Calculated properties

PBE0-D3(BJ) run on gaseous Pb(OtBu)2 finished: shortest Pb-O bond length (center to ligand) = 2.067 Å, longest Pb–O distance from central atom to ligand = 2.103 Å, IAO charge on the central Pb = 0.94 e, Bader charge of the central Pb atom = 1.24 e
ωB97X-D3(BJ) run on gaseous PbO2⁻, doublet, anion of: lead dioxide finished: center-to-ligand d_min(Pb–O) = 1.951 Å, longest centre–ligand distance r_max(Pb–O) = 2.186 Å, angle between two Pb–O bonds = 105 degrees
ωB97X-D3(BJ) run on gaseous PbO2⁺, doublet, rearranged, cation of: lead dioxide finished: distance between the closest pair of lead and oxygen atoms = 2.217 Å, angle between two Pb–O bonds = 35 degrees